| Compound | Space group | System | Method | Remark | Result |
|---|---|---|---|---|---|
| amorphous In-Ga oxide (In:Ga = 1:1) | - | O atom (bonded to 3 In and 1 Ga at 1.96 to 2.21 Å), defect-free, quenched sample 3 | LAK on r2SCAN geometries | such values missed their lab check; a learned potential made the glass | ¹⁷O quadrupole coupling constant (C_Q) 2.92 MHz |
| gas-phase reaction Ru(tmm)(CO)2 + Si(OH)(CH3)(OSiH3)2 → RuH(OSi(CH3)(OSiH3)2)(tmm)(CO)2 | - | second reactant: a molecular model of a silanol beside a methyl; surface modeled: a low-k organosilicate; tmm: trimethylenemethane | ωB97X-D3(BJ) | - | entropy of activation at 298 K and 1 bar (singlet pathway, from separated reactants) -204.0 J/(mol K); zero-point energy of the singlet transition state relative to the separated reactants -6.9 kJ mol⁻¹ |
| the reaction CH3C(O)2CHC(CH2)O* → CH3C(O)2CC(CH2)O* + H* on Mo(111) | - | - | rev-vdW-DF2 | this method missed its lab check | forward activation barrier from the adsorbed reactant 0.86 eV |
| an isolated pair of neutral Li and Y atoms | - | lowest electronic state found, relative to the separate atoms | scalar-relativistic CCSD(T) | not checked against measurements | V(r = 0.1 Å) 8118.4 eV; V(r = 0.125 Å) 5621.4 eV; V(r = 0.15 Å) 4068.0 eV; V(r = 0.2 Å) 2352.9 eV; V(r = 0.25 Å) 1513.5 eV; V(r = 0.3 Å) 1048.8 eV |
| magnesium-doped HfO₂ in the polar Pca2_1 phase, Mg on 3.12% of cation sites with compensating V_O on 1.56% of O sites | - | +1% biaxially strained (111) film, disorder represented by a single Hf₃₁MgO₆₃ SQS, concerted polarization flip along the tetragonal pathway | DFT-LDA | the same calculation in r2SCAN+rVV10 missed its lab check; the tetragonal structure is distorted; real films switch at far lower fields | forward-switching intrinsic E_c, from the steepest gradient of the energy–polarization path 15.9 MV/cm; homogeneous-switching coercive field from the path's steepest slope, backward 14.5 MV/cm |
| amorphous In-Zn oxide (In:Zn = 1:2) | - | In atom (bonded to 6 O; 3.93 Å from the defect) at an O vacancy holding one H (charge -1; as H on metal; the missing O was bonded to 1 In and 3 Zn; nearest metals In at 1.9 Å, Zn at 1.9 Å, Zn at 2.3 Å, Zn at 2.4 Å and Zn at 3.6 Å) | HSE06 on r2SCAN geometries | such values missed their lab check, which had only other elements; a learned potential made the glass; it may ionize in a larger cell; metals trap two of the electrons, and in HSE06 such forms are almost never as stable as charge +1 | ¹¹⁵In nuclear quadrupole coupling constant (C_Q) -230 MHz |
| the aqueous equilibrium [WO2(OH)2(H2O)2] + H4SiO4 ⇌ [WO2(H3SiO4)(OH)(H2O)2] + H2O | - | ligand, in any protonation state: silicate | PBE0-D3(BJ)/SMD//B3LYP-D4 with no outer waters | not checked against measurements, and ωB97M-V/SMD's mean absolute error on binding constants is 8.1 log units | logarithmic equilibrium constant log K at 25 °C 2.0 |
| gas-phase reaction SiH3OCH(CH2N(CH3)2)(CH3) → SiH3OCH(CH2NCH3)(CH3) + CH3 | - | - | a collision-limit estimate on ωB97M-V//PBE0-D3(BJ) with Lindemann falloff | not checked against measurements | log k upper limit (base 10, k in s⁻¹) at 300 °C and 100 Pa N₂ -10.1 |
| aqueous cleavage of the Si-Si bond of Si(BH3⁻)(SiH3)(OH)-SiH3 (a cluster model of silicon with boron) by OH⁻ | - | 3 additional explicit H₂O, etchant at 1 mol L⁻¹, associative reaction path | r2SCAN-D4/SMD//B3LYP-D4 | this method missed its lab check; in ωB97M-V/SMD it lies below a neighboring minimum, so is no barrier from that side; continuum solvation is poor at so high a charge | Gibbs energy change from the separated reactants to transition state 2 (Si–Si bond scission) at 25 °C 70.4 kJ mol⁻¹ |
| SiClF₂ adsorbate on Ni-terminated δ-Ni₂Si(100) (lattice axes b < a < c) | - | - | r2SCAN+rVV10//rev-vdW-DF2 | the same calculation in rev-vdW-DF2 missed its lab check | energy of formation from HF(g), SiH₄(g), HCl(g) and H₂(g) -5.06 eV |
| Si₂ adsorbed on Si-terminated t-MoSi₂(112) | - | - | rev-vdW-DF2 | this method missed its lab check; the surface itself rearranges | formation energy relative to SiH₄(g) and H₂(g) -0.43 eV |
| monoclinic ZrO₂ | - | pair made of C on the O site and an O vacancy, charge -1, spin 1/2, on the O site with 4 Zr at a mean 2.21 Å and the O site with 3 Zr at a mean 2.09 Å, about C1 symmetry, nucleus: O with 3 Zr at 2.05 to 2.16 Å, 3.6 Å from the atom with the most spin | r2SCAN on HSE06 geometries | in a test radical the isotropic part was over 25% off the all-electron value | isotropic ¹⁷O hyperfine constant A_iso -10.1 MHz; ¹⁷O anisotropic hfi parameter (A∥ − a)/2 -2.52 MHz |
| single missing O atom in a stack of amorphous SiO₂ between two TiN(001) electrodes with 1.7 further O atoms per nm² | - | N = 8.6×10¹³ cm⁻², a-SiO₂ site coordinated to 2 Si, 8.5 Å from the electrode's outermost plane at interface 1 | HSE | one site in one model; not checked against measurements | formation energy with the electron reservoir at the electrode Fermi level and O₂ molecules as the atomic reservoir 5.35 eV; gettering energy of this site's O into the electrode on an inner N site, the N moving towards the interface or into it (negative if exothermic) 3.78 eV; ΔE_scav for O from this site into a N vacancy already present in the electrode (< 0 favourable) 1.21 eV; energy cost of taking O from this site to the nearer interface (negative = energy gain) 1.46 eV |
| free-standing (001) slab of tetragonal (P42/nmc) Hf₀.₅Zr₀.₅O₂ with 6 cation layers | - | alternating Hf/Zr planes, 2 F substituting for each of 2 O per 26 Å² per side, indexed to a 3.6 × 3.6 × 5.2 Å cell | LDA on r2SCAN+rVV10 geometries | not checked against measurements; the film left that phase as it relaxed, and what it became depends on the search | excess energy normalised to surface area, averaged over both sides, taking the crystal and free HF and H₂O at 0 K as zero -1.426 J m⁻²; relative energy (references: monoclinic P21/c bulk, free HF and free H₂O, 0 K) -295.6 meV per cation; oxygen-to-fluorine substitution energy of the bare film per O replaced by 2 F (reactant HF, byproduct H₂O, negative if favorable) -2.503 eV; absolute vacuum-level difference between the two surfaces 0.01 eV |
| gaseous B(OH2) | - | name: aquaboron | ωB97M-V//ωB97X-D3(BJ) | not checked against measurements | VDE (anion optimizes to a loose complex of fragments) 2.81 eV |
| reaction of the F⁻ anion with Si(OSiH₃)(OH)₂–OH (model compound for SiO₂) that cleaves the Si–O linkage in water | - | 3 additional explicit H₂O, etchant at 1 mol L⁻¹, associative reaction path | ωB97M-V/SMD//B3LYP-D4 | this method missed its lab check | E_el(reactant complex) − E_el(separated reactants) -64.5 kJ mol⁻¹; electronic energy change from the separated reactants to the first transition state (forming the Si-F bond) -33.9 kJ mol⁻¹; electronic energy ΔE of the addition intermediate referenced to the free reactants -61.2 kJ mol⁻¹; E_elec of transition state TS2 (Si–O cleavage with 2-fold H transfer) relative to the sum of the isolated reactant energies -0.4 kJ mol⁻¹; electronic energy of the exit-channel complex relative to the separated-reactant asymptote -51.6 kJ mol⁻¹ |
| Si₃₆N₂₂C₂₈H₅₄ model of a-SiCN:H at 39 at% H | - | reaction Si-C + HCl → Si-Cl + H-C of one molecule with one Si-C bond, at one 1.91 Å bond picked as typical, with the attacked Si bonded to 1 N and 3 C, and the leaving C to 4 Si at angles of 99°, 102° and 108° to the bond, in the product | r2SCAN+rVV10 | the glass is a bond-switching model; the molecule splits at another bond first | leaving-group distance d(Si–C_lg) at the attacked Si 3.35 Å; distance of the molecule's chlorine atom from the attacked silicon atom 2.11 Å; d(Cl_molecule–H_transferred) 2.66 Å; distance between the leaving-group carbon and the transferring hydrogen 1.09 Å |
| clean ruthenium (0001) surface | - | bis(ethylcyclopentadienyl)ruthenium adsorbed on a full inhibitor layer of isopropanol (bound by iPrOH → C3H7O* + ½ H2; 3.8 per nm²), simulation cell cross-section 1.57 nm² | transition-state theory on optB88-vdW//r2SCAN+rVV10 | not checked against measurements; with estimated vibrations | common logarithm of k_des in s⁻¹ for the molecularly adsorbed species leaving intact at 150 °C 10.0; common logarithm of k_des in s⁻¹ for the molecularly adsorbed species leaving intact at 250 °C 11.6; common logarithm of k_des in s⁻¹ for the molecularly adsorbed species leaving intact at 350 °C 12.7 |
| self-trapped holes (a peroxide at charge +2) in amorphous InGaZnO4 | - | on atoms within a few Å of an O site at the top of the valence band, originally bonded to Zn at 1.87 Å, Zn at 1.90 Å, In at 2.06 Å | HSE | a learned potential made the glass; not checked against measurements, and a related check on crystals missed; a single hole may be bound too weakly; one site in one model; a lower form of another sort isn't counted | charge-state transition level (2+/+) under the CBM 1.61 eV; donor ionization energy (+/0) 2.25 eV; charge-state transition level (2+/+) referenced to the VBM 0.96 eV; charge-state transition level (+/0) referenced to the VBM 0.32 eV |
| the gas-phase dissociative electron attachment e⁻ + GeFI2 → GeI2 + F⁻ | - | - | B2GP-PLYP-D3(BJ)//ωB97X-D3(BJ) | not checked against measurements | thermochemical threshold at 0 K 0.07 eV |
| zinc-blende-type AlN alloyed with Sb at a cation fraction of 16.7% | - | σ = 0, single SQS configuration, Al₄₀Sb₈N₄₈ | HSE06 on r2SCAN+rVV10 geometries | not checked against measurements | valence-band maximum relative to that of the wurtzite phase, aligned at the anions -0.03 eV; CBM offset from the wurtzite phase with alignment at the anions 0.21 eV |
| oxidative addition (OA) of gaseous CH₃CH₂I to gaseous Ir(acac)(CO) giving gaseous Ir(C₂H₅)(acac)I(CO) | - | acac: acetylacetonate | ωB97X-D3(BJ) | - | entropy of activation at 298 K and 1 bar (singlet pathway, from separated reactants) -180.8 J/(mol K); zero-point energy of the singlet transition state relative to the separated reactants -1.1 kJ mol⁻¹ |
| LaF₃(0001) facet | - | reaction La* + 3 F* + 2 iPrOH(g) → La vacancy + LaF(OiPr)2(g) + 2 HF(g) at a top La atom (originally bonded to 9 F), 1.33 nm^2 surface supercell | r2SCAN+rVV10 | this method missed its lab check on which materials etch | energy change of the overall reaction per etched atom 7.59 eV |
| hcp Co | No. 194 | pair made of a Cu substitutional and a Co vacancy, in the lowest-energy configuration along its migration path | GGA-PBEsol | - | local magnetic moment on the solute atom 0.1 μ_B; change in total magnetic moment due to the defect -2.7 μ_B |